1. TiTaB4(11-24) (P6/mmm, No. 191): DFT-r2SCAN surface energy per unit area 2.60 J/m2
2. BaSr7Ti4Tc4O24 (P4/mmm, No. 123): DFT-r2SCAN volumetric mass density 5.82 g/cm³, energy above the convex hull of competing phases 3 meV per atom, atomisation energy per atom 6.11 eV atom⁻¹
3. IrO3 (Fd-3m, No. 227): DFT-r2SCAN formation enthalpy -0.53 eV atom⁻¹
4. Na2Sr2Ti9V2TcO28 (R-3, No. 148): r²SCAN+U maximum local magnetic moment 1.34 μB, magnetisation μ_0M 0.00 T, energy of the lowest non-ferromagnetic order relative to the ferromagnetic state -196 meV per magnetic atom
5. Mo2TeS7 (P1, No. 1): r²SCAN+rVV10 (remark: the crystal is unstable) −ΔE_rxn for O2 uptake 3.81 eV per molecule
6. Bi6FeNb3O18 (P1, No. 1): DFT-HSE06 formation enthalpy -1.83 eV atom⁻¹
7. Rb2K4NaMg8Ga8NH2O2F48 (P1): DFT-r2SCAN volume 14.1 Å³/atom
8. Li5BiO (Pnma, No. 62): r²SCAN+rVV10 volumetric mass density 4.26 g/cm³, energy above the convex hull of competing phases 19 meV per atom, atomisation energy per atom 3.12 eV atom⁻¹
9. Ni2Sc2Te5 (C2/m, No. 12): r²SCAN+rVV10 maximum local magnetic moment 0.54 μB, magnetisation μ_0M 0.00 T, magnitude of the spin polarisation of the Fermi-level density of states 0.00 %, energy of the lowest non-ferromagnetic order relative to the ferromagnetic state -9 meV per magnetic atom
10. W2Fe6C (Cmmm): DFT-r2SCAN formation enthalpy 0.08 eV atom⁻¹
11. MnCo2Ga5(01-12) (R-3m, No. 166): DFT-r2SCAN surface energy per unit area 1.18 J/m2
12. CoMn2O5 (Cmcm, No. 63): r²SCAN+U volume 10.6 Å³/atom
13. AlB2-type HfB2 (P6/mmm, No. 191): DFT-r2SCAN net spin moment 0.00 μ_B/atom
14. PdTiO4(1 1 2) (I-4m2, No. 119): DFT-r2SCAN surface energy per unit area 1.07 J/m2
15. Cu3Au-type Pd3Pb: DFT-r2SCAN bulk modulus K 146 GPa
16. Cu3O4 (P21/c, No. 14): DFT-r2SCAN (remark: the magnetic order is undecided) net spin moment 0.11 μ_B/atom